| Formula | Space group | Theory | Result |
|---|---|---|---|
| Zr2OsPdSb2 | I-42d | r2SCAN | mean Bader basin volume (Zr) 15.0 Å³; mean Bader basin volume (Os) 24.6 Å³; mean Bader basin volume (Pd) 21.9 Å³; mean Bader basin volume (Sb) 25.7 Å³ |
| Ag3BO3 | No. 194 | r²SCAN+rVV10 | states at the Fermi level per eV per atom of its element (Ag 4d) 0.086; states at the Fermi level per eV per atom of its element (B 2p) 0.00; states at the Fermi level per eV per atom of its element (O 2p) 0.11 |
| Y6Zn2Bi | No. 71 | r2SCAN | states at the Fermi level per eV per atom of its element (Y 4d) 0.77; states at the Fermi level per eV per atom of its element (Zn 3d) 0.016; states at the Fermi level per eV per atom of its element (Bi 6s) 0.017; states at the Fermi level per eV per atom of its element (Bi 6p) 0.11 |
| HgGeF6 | R-3 | r2SCAN | calculated least direct gap with spin-orbit coupling 3.39 eV |
| Sc2ZnAl5 | No. 55 | r2SCAN | plasma frequency 4.97 eV; rms Fermi velocity 7.15 ×10⁵ m/s; resistivity times mean free path 15.3 ×10⁻¹⁶ Ω m²; lowest plasma frequency 4.88 eV; highest plasma frequency 5.12 eV; resistivity times mean free path along best axis 13.9 ×10⁻¹⁶ Ω m² |
| Cu3Au8Zn2 | No. 65 | r2SCAN | mean Bader basin volume (Cu) 11.3 Å³; mean Bader basin volume (Au) 20.7 Å³; mean Bader basin volume (Zn) 11.8 Å³ |
| Cr5Rh6Sn | Immm | r2SCAN | nearest neighbours (Cr–Rh) 2.58 Å; nearest neighbours (Rh–Sn) 2.71 Å |
| TaPd4Cu | No. 12 | r2SCAN | volume 14.7 Å³ per atom |